DFT results

When an inhibitor layer of 1,2-ethanedithiol (bound by ethanedithiol + OH* → C2H5S2* + H2O) on amorphous Al2O3 with 7.2 OH per nm² (1.11 nm² cell) is calculated with rev-vdW-DF2//r²SCAN+rVV10 (remark: r2SCAN+rVV10 missed its lab check on layers' densities and losses; one patch of a glass that a learned potential made; the full layer is unfavourable at 200 °C and 100 Pa; the slab has a lower form), the reaction energy per additional molecule on increasing the coverage from 1.8 to 2.7 nm⁻² is 0.18 eV and the reaction energy per additional molecule on increasing the coverage from 2.7 to 3.6 nm⁻² is 0.52 eV. When the reaction BCl3(AsH3)(g) → BCl2(AsH3)(g) + Cl(g) is calculated with r²SCAN-D4//ωB97X-D3(BJ) (remark: not checked against measurements), the bond dissociation energy D_0 is 4.42 eV. When gaseous OsF6⁻ (quartet, anion of: osmium hexafluoride) is calculated with ωB97X-D3(BJ), the zero point energy (ZPE) is 0.368 eV, the lowest vibrational frequency in the harmonic approximation is 202 1/cm and the ω_max (harmonic) is 688 1/cm. We ran r²SCAN+rVV10 on the reaction P-O + H2 → P-H + H-O of one molecule with one P-O bond in borophosphosilicate glass with three B and two P to 14 Si (modelled as Si28B6P4O75) (at one 1.56 Å bond picked for a low transition state, with the attacked P bonded to 4 O, and the leaving O to 1 P and 1 Si at an angle of 152° to the bond, with the molecule beside it, before it reacts) (remark: the glass is a bond-switching model) and found that its interatomic distance from the attacked P center to the leaving-group O is 1.55 Å, its r(P_attacked–H_mol) for the molecule's attacking atom is 2.93 Å, its distance between the molecule's attacking and transferred hydrogen atoms is 0.75 Å and its distance of the transferred hydrogen atom from the leaving oxygen atom is 4.21 Å.